Simulation summary

## Mg$_{6}$ZnIn$_{2}$ (No. 189), neutral indium on the magnesium site (13-fold site), 27 atoms per supercell
r²SCAN results
density of states within about 0.4 eV of the Fermi energy: 0.369 states/eV per atom

## Au$_{9}$Cu$_{8}$Ag (No. 12), pair arrangement: intermediate
EAM (force field) results
defect–defect interaction energy (negative if attractive): -0.039 eV

## Ag$_{2}$Zn$_{3}$Al$_{2}$ (No. 12), gallium on the aluminum site, substitution level 1/8
HSE results
density of states within about 0.4 eV of the Fermi energy: 0.266 states/eV per atom

## PbBrI (No. 189)
GGA-PBEsol results
m$_{e}$*: 0.25 m₀

## BaCu3O4 (Cmmm)
mBEEF results
largest atomic spin magnetic moment: 0.555 Bohr magnetons

## Sr$_{4}$CaO$_{5}$ (No. 87), (110) face, thickness t = 22.6 Å
HSE results
ionization potential: 4.2 eV

## Rh$_{2}$PtNi (No. 123), lithium on the nickel site, substitution level 1/8
r²SCAN results
density of states within about 0.4 eV of the Fermi energy: 1.118 states/eV per atom
spin polarization near E$_{F}$: -32.89 %
total magnetization of the cell: 15.99 Bohr magnetons
largest atomic spin magnetic moment: 1.050 Bohr magnetons

## SrSbO$_{2}$Cl (No. 63), (100) face, thickness t = 5.6 Å
r²SCAN results
theoretical minimum direct energy gap: 2.701 eV

## TiMo$_{2}$TaSi$_{4}$ (No. 25)
optB88-vdW results
density of states within about 0.4 eV of the Fermi energy: 0.496 states/eV per atom

## MgCdZnTe3 (Cm)
HSE results
enthalpy of formation: -0.7 eV per atom

## NbCoP (No. 62), (100) face, thickness t = 12.1 Å
r²SCAN results
density of states within about 0.2 eV of the Fermi energy: 0.828 states/eV per atom

## BaCaAu2 (P4/mmm), (110) surface, 10.6 Å film
SOGGA results
remark: doubtful: it includes the strain energy of another functional's geometry
γ$_{surf}$: 0.6 J/m²

## TaMoSi (Pnma), (100) surface, 6.8 Å film
PET-MAD-S 1.6 (machine-learned potential) results
γ$_{surf}$: 3.3 J/m²

## Ti$_{2}$CrIr (No. 123)
HSE03 results
density of states within about 0.4 eV of the Fermi energy: 0.732 states/eV per atom

## La$_{5}$Tl$_{3}$ (No. 15), neutral lanthanum on the thallium site (next to 8 La and 2 Tl), 32-atom simulation cell, Tl-rich chemical potentials
r²SCAN results
defect formation enthalpy ΔH$_{f}$: 2.1 eV

## Bi$_{2}$OS$_{2}$ (No. 67), phosphorus on the sulfur site (4-fold site), substitution level 1/12
DFT-LDA results
remark: doubtful: it includes the strain energy of another functional's geometry
substitution energy: 1.9 eV